Within r2SCAN ΔSCF on r2SCAN+rVV10 geometries, a C atom (bonded to H and 2 C, and to Ni of the surface; one of 4 alike) of intact adsorbed CpH on clean (110) surface of NiAl (coverage 1.08 × 10¹⁴ cm⁻²) (remark: not checked against measurements) is found to have a core-level C 1s binding-energy shift (relative to C bonded to H and 2 C in gaseous CpH, a mean over 4 such atoms, after adding the adsorbate-free surface's work function) of -1.13 eV, an initial-state part of the C 1s shift (relative to C bonded to H and 2 C in gaseous CpH, a mean over 4 such atoms, after adding the adsorbate-free surface's work function) of 1.99 eV and a final-state (screening) part of the C 1s shift (relative to C bonded to H and 2 C in gaseous CpH, a mean over 4 such atoms, after adding the adsorbate-free surface's work function) of -3.12 eV.